Simulation summary

Crystal & System & Functional & TS bond length of the new N-H bond [angstrom] & TS bond length of the scissile C-H bond [angstrom] & Lower bound on the imaginary barrier frequency ω‡ [cm-1] \\
\hline
(10$\bar{1}$0) face of AlN with all outermost Al singly NH$_{2}$-terminated and all outermost N singly H-terminated & reaction N-AlMe(OiPr)* + N → N-AlMe(OCMe2)* + NH (hydrogen abstraction by a radical; following N-H* + AlMe2(OiPr) → N-AlMe(OiPr)* + CH4; the grafted Al is bonded to one N and one NH2 of the surface), 0.93 nm² supercell & r²SCAN+rVV10 & 1.26 & 1.40 & 1346 \\